Calculations on Cs3Hg6Sn4F23 (C2/m) with r2SCAN with independent particles and HSE06's gap, where absorption reaches 1 per μm (remark: by direct transitions alone, 0.17 eV above the indirect gap) yield a photon energy at which absorption reaches 1 per μm of 3.61 eV.
Calculations on CaLa2GeCl4 (P-3m1) with r2SCAN+rVV10 with independent particles and G0W0's gap, where absorption reaches 1 per μm (remark: by direct transitions alone, 0.18 eV above the indirect gap) yield a photon energy at which absorption reaches 1 per μm of 0.97 eV.
Calculations on the sodium niobium oxide NaNbO$_{2}$ (P6$_{3}$/mmc) with r2SCAN+rVV10 with independent particles and HSE06's gap, where absorption reaches 1 per μm (remark: by direct transitions alone, 0.29 eV above the indirect gap) yield a photon energy at which absorption reaches 1 per μm of 2.58 eV.
Calculations on Ba2FeH6 (Fm-3m) with r2SCAN with independent particles and r2SCAN's gap, where absorption reaches 1 per μm (remark: by direct transitions alone, 0.26 eV above the indirect gap) yield a photon energy at which absorption reaches 1 per μm of 1.83 eV.
Calculations on RbKNa2Te4 (P-6m2) with an independent-particle absorption spectrum (r2SCAN, shifted to HSE06's gap) yield a photon energy at which absorption reaches 1 per μm of 3.27 eV, an electronic permittivity by independent particles of 4.45, a spread of the onset of absorption between polarisations of 0.70 eV and a calculated height of the onset of absorption above the band gap of 2.45 eV.
With r2SCAN with independent particles and HSE06's gap, where absorption reaches 1 per μm, we obtain for BeCN$_{2}$ (I$\bar{4}$m2) (gap: HSE06, wavelength: 589, thickness: 500) (remark: by direct transitions alone, 0.98 eV above the indirect gap) a photon energy at which absorption reaches 1 per μm of 5.89 eV.
Calculations on GeLiSbTe$_{3}$ (P3m1) (gap: own, wavelength: 589, thickness: 500) with r2SCAN+rVV10 with independent particles and r2SCAN+rVV10's gap, where absorption reaches 1 per μm (remark: by direct transitions alone, 0.12 eV above the indirect gap) yield a photon energy at which absorption reaches 1 per μm of 0.97 eV.
With r2SCAN with independent particles and HSE06's gap, where absorption reaches 1 per μm, we obtain for KS$_{2}$Sb (C2/c) (remark: by direct transitions alone, 0.19 eV above the indirect gap) a photon energy at which absorption reaches 1 per μm of 2.49 eV.
Calculations on PdSeO4 (C2/c) with r2SCAN+rVV10 with independent particles and HSE06's gap, where absorption reaches 1 per μm (remark: by direct transitions alone, 0.24 eV above the indirect gap) yield a photon energy at which absorption reaches 1 per μm of 3.50 eV.
With r2SCAN+rVV10 with independent particles and HSE06's gap, where absorption reaches 1 per μm, we obtain for the lithium radium phosphide LiRaP (P4/nmm) a photon energy at which absorption reaches 1 per μm of 0.85 eV.
Calculations on NbOBr2 (C2/m) (gap: HSE06, wavelength: 589, thickness: 500) with r2SCAN with independent particles and HSE06's gap, where absorption reaches 1 per μm (remark: by direct transitions alone, 0.45 eV above the indirect gap) yield a photon energy at which absorption reaches 1 per μm of 2.04 eV.
Calculations on the cesium palladium platinum selenide CsPdPtSe$_{3}$ (C2/m) (gap: own, wavelength: 589, thickness: 500) with r2SCAN+rVV10 with independent particles and r2SCAN+rVV10's gap, where absorption reaches 1 per μm yield a photon energy at which absorption reaches 1 per μm of 0.83 eV.